First-principles data

rutile titanium dioxide, substitutional cobalt impurity at the titanium site (Co_Ti), total spin moment of 2 μB in the +1 charge state and 1 μB in the 0 charge state by DFT (r2SCAN) (remark: one charge is never the lowest (negative U); the same atoms are lower as another defect; one charge would lose its carrier to a band; depends on the cell's size; the host also self-traps holes; from an extrapolated curve; such barriers missed their lab check, and real ones can be far lower) => classical capture barrier from the configuration-coordinate curves (hole capture at charge 0) 0.18 eV, Marcus capture barrier (hole capture at charge 0) 0.18 eV
cubic osmium monosilicide (OsSi) in Pm-3m, unsupported (111) film with a thickness of 0.76 nm, made, thickness 9 atomic layers, two Si-terminated surfaces, T = 300 K, I ∥ [1-21] by PBEsol + non-self-consistent spin-orbit coupling on rescaled r²SCAN geometries (remark: not checked against measurements) => ballistic conductance per width 5.84 G₀/nm, ballistic conductance per cross-sectional area 0.593 ×10¹⁵ S/m², ratio to the bulk's ballistic conductance per area 1.73, ratio to the bulk's conductivity (at the same constant relaxation time) 1.01
monoclinic HfO₂(-111) hydroxylated to 2.3 bridged and 2.3 terminal OH groups/nm², surface Hf atom (bonded to 6 O, and to O of the adsorbate; 1.6 Å below the adsorbate-free surface's top heavy atom; one of 2 alike) beside intact adsorbed SO2, adsorbed at an areal density of 0.76/nm² by HSE06 ΔSCF on r²SCAN+rVV10 geometries (remark: its lab check passed, but had no case like this; less sure for a transition metal in a compound) => core-level Hf 4f7/2 binding-energy shift (relative to the substrate's own line) 0.34 eV
WCl* → W* + Cl* on Si-terminated tetragonal WSi₂(112) with 14.5 preadsorbed O atoms per nm², cell cross-section 1.24 nm^2 by r²SCAN+rVV10//rev-vdW-DF2 (remark: the same calculation in rev-vdW-DF2 missed its lab check on clean surfaces' barriers; the surface itself rearranges; the layer rearranges into a higher form than its reference, and a lower one may exist; the layer has a lower arrangement that the search missed; the barrier may be too high, as the path starts above the reactants' lowest state; may include a further rebuilding of the surface; no saddle, and the path may rise further) => energy of the proposed path's top above the adsorbed reactant 1.11 eV
pristine MgO(100), ordered monolayer of the thiol C8H18S (R-SH → RS* + H*, R = octyl, H* on a surface anion) by r²SCAN+rVV10 on rev-vdW-DF2 geometries (remark: this kind of calculation missed its lab check; at one density or more, protons moved, so the layer isn't quite the equation's product) => packing density with the lowest energy per molecule (out of 3.25, 3.79 and 4.55) 4.55 molecules/nm²
4H-silicon carbide, chlorine–hydrogen defect pair (Cl_C–Hᵢ), C(h) site, total magnetization 1 μ_B (q = +1) and 0 μ_B (q = 0), metastable structure at q = +1 by HISS (remark: such values missed their lab check) => emission width at 0 K (hole capture at charge 0) 0.51 eV
the gas-phase dissociative electron attachment e⁻ + Sn(OH)(iPr-amd) → Sn(OH) + iPr-amd⁻, iPr-amd: N,N'-diisopropylacetamidinato by ωB97M-V//ωB97X-D3(BJ) (remark: not checked against measurements) => thermochemical threshold energy at 0 K 1.68 eV
gas-phase dissociative electron attachment e⁻ + Ti(NMe2)3(OSiH3) → Ti(NMe2)2(OSiH3) + NMe2⁻ by ωB97M-V//ωB97X-D3(BJ) (remark: not checked against measurements) => thermochemical threshold energy at 0 K 2.73 eV
the reactant complex of the gas-phase ligand exchange ZrH2Cl2 + AlH3 → ZrH3Cl + AlH2Cl, singlet by PBE0-D3(BJ)//ωB97X-D3(BJ) (remark: not checked against measurements) => enthalpy at 298 K relative to the separated reactants -186.2 kJ/mol
SiF₃CH₃/CoSi₂(110) with mixed Co/Si termination by optB88-vdW//rev-vdW-DF2 (remark: the same calculation in rev-vdW-DF2 missed its lab check) => adsorption energy (negative if bound) -0.39 eV, formation energy (against CH4(g), SiH4(g), HF(g) and H2(g)) -4.41 eV
alpha-Al2O3 in R-3c, C on O's site next to a vacancy of O, net spin 1 μB at charge -1 and 0 μB at charge -2, in a metastable form at charge -1 by DD-r²SCAN (remark: such values missed their lab check) => vertical emission energy if radiative (electron capture at charge -1) 2.61 eV, vertical photoionization energy (electron release from charge -2) 5.49 eV, vertical emission energy if radiative (hole capture at charge -2) 4.66 eV, vertical photoionization energy (hole release from charge -1) 7.54 eV
amorphous InGaZnO4, O atom (bonded to 1 In and 2 Ga; 3.61 Å from the defect) at an O vacancy (charge +2; the missing O was bonded to 1 In and 2 Zn; nearest metals Zn at 2.0 Å, In at 2.2 Å, Zn at 2.4 Å, Ga at 2.7 Å and Ga at 2.7 Å) by LAK on r²SCAN geometries (remark: such values missed their lab check; a learned potential made the glass) => quadrupole coupling C_Q of ¹⁷O 4.10 MHz
cerium-doped HfO₂, antipolar orthorhombic phase (Pbca), dopant concentration 12.5% of cation sites, epitaxial constraint: polar phase (111), biaxial strain +2%, orientation of lowest energy for this phase, 1 SQS, Hf₂₈Ce₄O₆₄ by r²SCAN+rVV10 (remark: not checked against measurements) => shortest edge of the pseudocubic cell 5.109 Å, middle edge of the pseudocubic cell 5.143 Å, longest edge of the pseudocubic cell 5.303 Å
amorphous In-Ga oxide (In:Ga = 1:2), O atom (bonded to 1 In and 2 Ga; 3.86 Å from the defect) at interstitial H (charge -1; as a hydroxyl; nearest metals Ga at 2.5 Å, Ga at 2.6 Å, In at 2.9 Å, In at 3.1 Å and Ga at 3.3 Å) by LAK on r²SCAN geometries (remark: such values missed their lab check; a learned potential made the glass; it may ionize in a larger cell; metals trap two of the electrons, and in HSE06 such forms are almost never as stable as charge +1) => quadrupole coupling C_Q of ¹⁷O 4.95 MHz
NH₂/NH-terminated β-Si₃N₄(0001) (6.0 NH₂/nm², 6.0 NH/nm²), etch step (*N)2(*NH)SiF + HF(g) + H2O(g) → (*N)2SiF2···*NH2 + H2O(g) (HF adding across the Si-N back bond (to *NH), with H2O as the proton's relay; biaxially strained by -2%), supercell cross-section 1.44 nm² by rev-vdW-DF2//r²SCAN+rVV10 (remark: not checked against measurements; other bonds change too) => reaction energy (from the separated reactants to the separated products) 0.24 eV, reaction energy (from the separated reactants to the adsorbed products, before desorption) -0.18 eV, desorption energy of the gaseous product 0.42 eV
aqueous [NbO(HSO4)(SO4)(H2O)3], pentagonal bipyramidal, singlet, ligand bound by 3 sulfuryl O, protonated at sulfuryl O; ligand, in any protonation state: sulfate by ωB97M-V/SMD//B3LYP-D4 with no outer waters => HOMO energy -11.034 eV, LUMO energy (may be a diffuse state) 0.343 eV, continuum solvation energy -300.1 kJ/mol, dipole moment 21.61 D
gaseous ZrF2(OH), name: difluoro(hydroxo)zirconium by G0W0@ωB97X-D3(BJ)//ωB97X-D3(BJ) (remark: not checked against measurements) => binding energy of occupied level 7 (counted from the highest, with levels of like energy grouped) 30.4 eV, binding energy of occupied level 8 (counted from the highest, with levels of like energy grouped) 34.2 eV, binding energy of occupied level 9 (counted from the highest, with levels of like energy grouped) 35.2 eV, binding energy of occupied level 10 (counted from the highest, with levels of like energy grouped) 37.4 eV, binding energy of occupied level 11 (counted from the highest, with levels of like energy grouped) 38.5 eV, binding energy of occupied level 12 (counted from the highest, with levels of like energy grouped) 39.3 eV
pristine Ru(0001), band of the rock of CH3 bonded to C (mixed with the wag of CH2 bonded to C and Zn; the 2nd highest in wavenumber of 4 such; one mode per cell) at the reacting site before the step ZnEt* → Zn* + Et* (earlier: ZnEt2 dissociates at its bond to Et), supercell cross-section 1.0 nm² by r²SCAN+rVV10 => share of the named motion in the band 48 %
In-Zn-O in the amorphous phase (In:Zn at. ratio 2:1), O atom (bonded to 4 In at 2.13 to 2.41 Å) (the higher in coupling of 2 such), pristine, quenched model 7 by LAK on r²SCAN geometries (remark: such values missed their lab check; a learned potential made the glass) => quadrupole coupling C_Q of ¹⁷O 1.74 MHz
a-InGaZnO (In:Ga:Zn = 3:1:1), Ga atom (bonded to 5 O at 1.87 to 2.00 Å), pristine, quenched model 6 by r²SCAN with semicore states (remark: such values missed their lab check; a learned potential made the glass) => quadrupole coupling C_Q of ⁷¹Ga 6.6 MHz
a Ga dangling bond (backed by three N) with Mg in place of the Ga near the interface of Al2O3 on Al0.25Ga0.75N(0001), 0.8 Å into the Al0.25Ga0.75N from interface 1, the Ga face, (0001), of Al0.25Ga0.75N against Al2O3 by hybrid DFT (HSE06) (remark: one site in one model) => net spin moment (charge state 0) 0.00 μB, length of the Mg atom's shortest bond, to N (charge state 0) 1.999 Å, intrinsic atomic orbital (IAO) charge of the Mg atom (charge state 0) 1.63 e
wurtzite aluminum nitride, substitutional platinum impurity at the aluminum site (Pt_Al), charge -2, spin 1/2, about C1 symmetry, nucleus: N with 3 Al at 1.80 to 1.84 Å and 1 Pt at 2.06 Å, 2.06 Å from the atom with the most spin by hybrid DFT (HSE06) => net p spin on the atom (in its PAW sphere) 0.037 electrons
In-Ga-O in the amorphous phase (In:Ga at. ratio 3:1), In atom (bonded to 5 O; 2.86 Å from the defect) at interstitial H (charge -1; as a hydroxyl; nearest metals Ga at 2.4 Å, In at 2.6 Å, In at 2.7 Å, In at 2.8 Å and In at 2.9 Å) by LAK on r²SCAN geometries (remark: such values missed their lab check, which had only other elements; a learned potential made the glass; metals trap two of the electrons, and in HSE06 such forms are almost never as stable as charge +1; includes a lasting rearrangement of the glass) => quadrupole coupling C_Q of ¹¹⁵In 382 MHz
gaseous Al(SiH3)Cl, name: chloro(silyl)aluminium by binary-encounter-Bethe (BEB) theory on G0W0 levels//ωB97X-D3(BJ) (remark: this method missed its lab check) => peak total electron-impact ionization cross section 11.9 Å²